First-principles data

ordered Ge0.625Si0.375 (P3m1, trigonal), -1.6% uniaxial strain along [11-20]; DFT (PBEsol); softest optical mode frequency at q = 0 (negative if unstable): 51.36 cm⁻¹
ordered Mg0.5Cd0.5Te (P-4m2, tetragonal); DFT (PBE); softest optical mode frequency at q = 0 (negative if unstable): 44.52 cm⁻¹; mean clamped-ion dielectric constant: 6.875
PbZr3O4F6 (Fm-3m), at 4 GPa; r2SCAN meta-GGA; softest optical mode frequency at q = 0 (negative if unstable): 61.89 cm⁻¹
ordered ZnSe0.5Te0.5 (P3m1, trigonal), at 8 GPa; PW91; softest optical mode frequency at q = 0 (negative if unstable): 22.29 cm⁻¹
CaF2-type nickel disilicide; DFT (PBE); softest optical mode frequency at q = 0 (negative if unstable): 298.0 cm⁻¹
zinc metasilicate (ZnSiO3) (C2/m, monoclinic), +3% uniaxial strain along [010], other dimensions held; DFT (PBE); softest optical mode frequency at q = 0 (negative if unstable): 58.60 cm⁻¹
Ba2ZrPbO6 (P4/mmm, tetragonal); MACE-MPA-0 (machine-learned potential); softest optical mode frequency at q = 0 (negative if unstable): -60.51 cm⁻¹
WMo2 (P-3m1, trigonal); DFT (PBEsol); softest optical mode frequency at q = 0 (negative if unstable): 177.5 cm⁻¹
ordered Si0.5Ge0.5 (P3m1, trigonal); rVV10; softest optical mode frequency at q = 0 (negative if unstable): 64.24 cm⁻¹
InGa3TeSe3 (P3m1, trigonal); PET-OMat-S+D3(BJ) (machine-learned potential); softest optical mode frequency at q = 0 (negative if unstable): 17.70 cm⁻¹
RuIr (P-6m2, hexagonal), -3.6% biaxial strain in the (0001) plane, other dimensions held; CHGNet 0.3.0 (machine-learned potential); softest optical mode frequency at q = 0 (negative if unstable): 103.5 cm⁻¹
GaAlAsSb (P3m1), -0.8% biaxial strain in the (0001) plane; DFT-LDA; softest optical mode frequency at q = 0 (negative if unstable): 50.60 cm⁻¹
TaNb2C3 (Immm, orthorhombic); PET-MAD-S 1.6 (machine-learned potential); softest optical mode frequency at q = 0 (negative if unstable): 57.10 cm⁻¹
epsilon-iron monosilicide, -3% uniaxial strain along [111]; SevenNet-0 (machine-learned potential); softest optical mode frequency at q = 0 (negative if unstable): 104.3 cm⁻¹
matlockite-type bismuth oxide bromide, -0.75% uniaxial strain along [100]; r2SCAN+D3(BJ); softest optical mode frequency at q = 0 (negative if unstable): 61.58 cm⁻¹
ZrTi2Ta2N5 (R3m, rhombohedral); PET-MAD-S 1.6 (machine-learned potential); softest optical mode frequency at q = 0 (negative if unstable): 92.88 cm⁻¹
FeCoNi (P3m1); MEAM (force field); softest optical mode frequency at q = 0 (negative if unstable): 119.1 cm⁻¹
GeSi5 (P3m1, trigonal), +0.75% biaxial strain in the (0001) plane; DFT (PBEsol); softest optical mode frequency at q = 0 (negative if unstable): 82.92 cm⁻¹
Pb3Zr2S7 (I4/mmm, tetragonal); DFT (PBE); softest optical mode frequency at q = 0 (negative if unstable): -99.80 cm⁻¹
TaCo2Al (P4/mmm, tetragonal); DFT (PBE); softest optical mode frequency at q = 0 (negative if unstable): 138.7 cm⁻¹
zinc-blende aluminum antimonide, -2.4% biaxial strain in the (001) plane; r2SCAN meta-GGA; softest optical mode frequency at q = 0 (negative if unstable): 322.7 cm⁻¹
In2GaNAs2 (Imm2, orthorhombic); PET-OMat-S (machine-learned potential); softest optical mode frequency at q = 0 (negative if unstable): 46.26 cm⁻¹
Sr2MgOsO6 (Fm-3m, cubic); MACE-MPA-0 (machine-learned potential); softest optical mode frequency at q = 0 (negative if unstable): -102.5 cm⁻¹
In2GaPAs2 (Imm2), +1.5% biaxial strain in the (100) plane; DFT (PBE); softest optical mode frequency at q = 0 (negative if unstable): 51.62 cm⁻¹